Simulation summary

Task: estimate the DFT (r2SCAN) result for NbZr<sub>3</sub>SnO<sub>10</sub> (space group R3m).
Answer: DOS within ~0.4 eV of E<sub>F</sub> 0.242 states/eV per atom

Task: estimate the rSCAN result for InAl<sub>2</sub> (space group P-3m1) (-2% equibiaxial strain in (0001)).
Answer: DOS within ~0.2 eV of E<sub>F</sub> 0.396 states/eV per atom and average Fermi velocity 13.25 10⁵ m/s

Task: estimate the HSE06+D3 result for C<sub>6</sub>H<sub>4</sub>BBrO<sub>2</sub> (space group C2/c) ((001) plane strained biaxially by -2.25%, remaining dimensions unchanged).
Answer: calculated band gap E<sub>g</sub> 4.7 eV

Q: What does SOGGA give for ordered Mn<sub>3</sub>Si<sub>1.5</sub>Ge<sub>0.5</sub> (space group R3m) (at p = 3 GPa)?
A: The DOS within ~0.2 eV of E<sub>F</sub> is 0.923 states/eV per atom, the spin polarization near the Fermi level is 64.10 % and the max. atomic spin moment m<sub>s</sub> is 1.011 μ_B.